According to HSE12s, a slab cut parallel to the (10-10) plane of dihafnium silicide (about 12 Å thick, with Ta for the outermost Hf) has a theoretical bandgap energy of 0.00 eV.

According to DFT-PBEsol, V2TiO5 in Cmcm has a bulk modulus B0 of 167 GPa.

According to PET-OMat-S (machine-learned potential), a neutral Cr interstitial (Cr_i) in MoCrC in #156 (27-atom cell, from the pure elements) has a defect formation energy of 4.56 eV.

According to DFT (r2SCAN), a neutral Se interstitial (Se_i) in spinel magnesium scandium selenide in #227 (28-atom cell) has a largest atomic shift in the host crystal of 1.244 Å.

According to DFT (r2SCAN), Fe substituting for Ni (next to 1 Ge and 11 Ni) in Ni8Ge in I4/mmm (1 in 24) has a substitution energy E_sub of -0.22 eV.

According to r2SCAN+rVV10+SOC, a (10-10) slab of Ti3MoAl2 in #164 (7.7 Å film) has a theoretical bandgap energy of 0.00 eV.

At the vdW-DF3-opt1 level, BaAg2In2 in #129 shows an average DOS within approximately ±0.2 eV of the Fermi level of 0.677 states/eV per atom.

According to PET-OMat-S (machine-learned potential), a neutral H interstitial (H_i) in CuCoCr4S8 in #216 (28-atom cell, from the pure elements) has a defect formation energy of 0.41 eV.

At the DFT (LDA) level, Ga2BP3 in #8 shows a theoretical direct band gap of 1.321 eV.

At the LDA+U level, ScTiO in #129 shows an average DOS within approximately ±0.2 eV of the Fermi level of 0.713 states/eV per atom.

At the vdW-DF3-opt2 level, a (010) slab of Sc5S6 in #12 (5.4 Å film) shows an average DOS within approximately ±0.2 eV of the Fermi level of 0.469 states/eV per atom.

According to DFT-PBEsol, W substituting for Ti in TiRh3 in Pm-3m (1 in 8) has a substitution energy E_sub of 1.03 eV.